Simulation summary

When La at infinite dilution in ditungsten nitride (W2N) in P63/mmc is calculated with DFT-r2SCAN, the La solution energy E_sol is 4.11 eV, the La solution enthalpy at saturation is 7.33 eV and the volume change per La solute atom is 11.3 Å3.

We ran DFT-r2SCAN on La at infinite dilution in HfGe (hafnium germanide) in Pnma and found that its La solution energy E_sol is -0.35 eV, its La solution enthalpy at saturation is 1.97 eV and its volume change per La solute atom is 16.6 Å3.